Cu(111) (bare) versus the hydroxylated monoclinic ZrO2(-111) surface (4.5 bridging OH groups per nm²), initial uptake of bis(cyclopentadienyl)dimethylhafnium with no inhibitor, P_prec = 10 Pa / transition-state theory on optB88-vdW//r2SCAN+rVV10 (no better than guessing on published processes) (remark: r2SCAN+rVV10 missed its lab check on sticking probabilities; first steps on ideal surfaces, not a film's selectivity; the limits are for a further step that takes 1 s or no time; this approach missed its lab check on selectivity; uptake on Cu(111) may be too high) / lower limit of log10 of the uptake-rate ratio Cu(111)/ZrO2 at 150 °C: -9.4 / lower limit of log10 of the uptake-rate ratio Cu(111)/ZrO2 at 250 °C: -8.3 / lower limit of log10 of the uptake-rate ratio Cu(111)/ZrO2 at 350 °C: -7.0 / upper limit of the common logarithm of the uptake rate on Cu(111) divided by that on ZrO2, 150 °C: -5.5 / upper limit of the common logarithm of the uptake rate on Cu(111) divided by that on ZrO2, 250 °C: -5.4